Simulation summary

HSE06 ΔSCF on r2SCAN+rVV10 geometries predicts that a Cl atom (in Cl2OS; bonded to S; Cl-S 2.43 Å) of reacted SOCl2 (turned into CH3Cl2OS (with CH3 from the slab, on Si)) on trimethylsilylated α-cristobalite SiO₂(101) (2.4 OSiMe3/nm², 2.4 OH/nm²) (adsorption density 0.61 nm⁻²) (remark: not checked against measurements; one of several forms of this termination; other products may be lower) has an E_B(Cl 2p3/2) − E_B(Cl 2p3/2, Cl bonded to S in SOCl₂ gas) of -4.54 eV.